Simulation summary

| Compound | Space group | System | Functional | Remark | Result |
|---|---|---|---|---|---|
| ZrSnS2Se2 | Pm | - | optB88-vdW | - | average DOS within approximately ±0.2 eV of the Fermi level 0.175 states/eV per atom |
| hexagonal molybdenum phosphide | - | - | r2SCAN+SOC | - | average DOS within approximately ±0.2 eV of the Fermi level 0.374 states/eV per atom; mean Fermi speed 6.359 10⁵ m/s |
| rhombohedral CSi3(11-20) | #160 | 10.0 Å thick film | WC | - | average DOS within approximately ±0.2 eV of the Fermi level 0.305 states/eV per atom |
| TaSi3C4 | P3m1 | (11-20) surface, 7.9 Å film | PBE | - | average DOS within approximately ±0.2 eV of the Fermi level 0.172 states/eV per atom |
| orthorhombic intermetallic HfTa3(010) | #65 | 9.5 Å thick film | PBEsol | - | average DOS within approximately ±0.2 eV of the Fermi level 1.542 states/eV per atom |
| trigonal Sn2SiGe3 | #156 | - | PBEsol | doubtful | average DOS within approximately ±0.2 eV of the Fermi level 0.058 states/eV per atom |
| TaSi2 (tantalum disilicide) | - | (0001)-oriented slab, roughly 9 Å in thickness, outermost Si sites occupied by Al | PBEsol | - | average DOS within approximately ±0.2 eV of the Fermi level 0.543 states/eV per atom |
| monoclinic intermetallic Ni3Al4(001) | #12 | 9.1 Å thick film | PBE | - | average DOS within approximately ±0.2 eV of the Fermi level 0.569 states/eV per atom |
| SrPtZnGa | R3m | - | revPBE | - | average DOS within approximately ±0.2 eV of the Fermi level 0.446 states/eV per atom; mean Fermi speed 6.080 10⁵ m/s |
| tetragonal hafnium germanide (Hf3Ge2) | #127 | - | r2SCAN | - | average DOS within approximately ±0.2 eV of the Fermi level 0.609 states/eV per atom |
| cubic intermetallic Li3Cd(110) | #225 | 4.7 Å thick film | PBEsol+D3 | - | average DOS within approximately ±0.2 eV of the Fermi level 0.583 states/eV per atom |
| orthorhombic Ta3CN2(010) | #38 | 18.3 Å thick film | PBEsol | - | average DOS within approximately ±0.2 eV of the Fermi level 0.350 states/eV per atom |
| InBi (indium bismuthide) | - | (100)-oriented slab, thickness ≈ 10 Å | PBE | - | average DOS within approximately ±0.2 eV of the Fermi level 0.400 states/eV per atom |
| rutile iridium oxide(001) | - | 9.5 Å thick film | PBE | - | average DOS within approximately ±0.2 eV of the Fermi level 0.661 states/eV per atom |
| tetragonal Cu3Si (tricopper silicide) | #139 | (100) face, 7.2 Å thick film | revPBE | - | average DOS within approximately ±0.2 eV of the Fermi level 0.260 states/eV per atom |
| NaFeAs | P4/nmm | - | r2SCAN+rVV10 | doubtful | average DOS within approximately ±0.2 eV of the Fermi level 0.479 states/eV per atom |
| WC-type niobium nitride(11-20) | - | 13.3 Å thick film | AM05 | - | average DOS within approximately ±0.2 eV of the Fermi level 0.390 states/eV per atom |
| orthorhombic ordered Hf0.5Ti0.5Si(010) | #26 | 15.3 Å thick film | PBEsol | - | average DOS within approximately ±0.2 eV of the Fermi level 0.609 states/eV per atom |
| hcp Ni | P63/mmc | (0001) surface, 22.1 Å film | PBEsol | - | average DOS within approximately ±0.2 eV of the Fermi level 1.976 states/eV per atom; spin polarization near the Fermi level -83.26 %; highest spin magnetic moment among all atomic sites 0.751 Bohr magnetons |
| tetragonal intermetallic IrNiCuAl3(110) | #99 | 4.2 Å thick film | PBE | - | average DOS within approximately ±0.2 eV of the Fermi level 0.501 states/eV per atom |
| hexagonal intermetallic Au2AgSn(11-20) | #187 | 6.2 Å thick film | LDA | - | average DOS within approximately ±0.2 eV of the Fermi level 0.378 states/eV per atom |
| HfVN2 | P-6m2 | (11-20) surface, 8.8 Å film | r2SCAN | - | average DOS within approximately ±0.2 eV of the Fermi level 0.473 states/eV per atom |
| TiSTe | P3m1 | sheet, 2 layers | PBE+D3(BJ) | - | average DOS within approximately ±0.2 eV of the Fermi level 0.444 states/eV per atom |
| monoclinic tantalum zirconium sulfide (TaZrS4) | #10 | two-dimensional crystal, 4L | PBEsol | - | average DOS within approximately ±0.2 eV of the Fermi level 0.365 states/eV per atom |
| hexagonal ordered Ta0.5Nb0.5P(11-20) | #187 | 6.6 Å thick film | PBE | - | average DOS within approximately ±0.2 eV of the Fermi level 0.623 states/eV per atom |
| PbSi7 | R3m | (11-20) surface, 9.9 Å film | r2SCAN+SOC | - | average DOS within approximately ±0.2 eV of the Fermi level 0.245 states/eV per atom |
| orthorhombic ordered Zr0.5Ti0.5Si(100) | #31 | 7.5 Å thick film | PBE | - | average DOS within approximately ±0.2 eV of the Fermi level 0.603 states/eV per atom |
| FeTe2 (iron ditelluride) | - | (010)-oriented slab, roughly 9 Å in thickness, outermost Te sites occupied by S | r2SCAN+rVV10 | doubtful | average DOS within approximately ±0.2 eV of the Fermi level 0.485 states/eV per atom; spin polarization near the Fermi level 4.45 %; highest spin magnetic moment among all atomic sites 2.405 Bohr magnetons |
| trigonal NbSi2C3(11-20) | #156 | 7.9 Å thick film | r2SCAN | - | average DOS within approximately ±0.2 eV of the Fermi level 0.199 states/eV per atom |
| hexagonal hafnium molybdenum nitride (HfMoN2) | #187 | - | PBE | - | average DOS within approximately ±0.2 eV of the Fermi level 0.620 states/eV per atom; mean Fermi speed 2.828 10⁵ m/s |
| CsCl-type LiHg | #221 | - | WC | - | average DOS within approximately ±0.2 eV of the Fermi level 0.300 states/eV per atom; mean Fermi speed 12.19 10⁵ m/s |
| intermetallic AuAg3 | - | (0001)-oriented slab, thickness ≈ 10 Å | PBE | doubtful | average DOS within approximately ±0.2 eV of the Fermi level 0.207 states/eV per atom |